Calculated properties

Within HSE06, Ag3YCa5 [Amm2] (remark: doubtful: it includes the strain energy of another functional's geometry) is found to have an alloy formation enthalpy from the P-62m parent compounds Ca2Ag and Y2Ag of 46.75 meV per atom.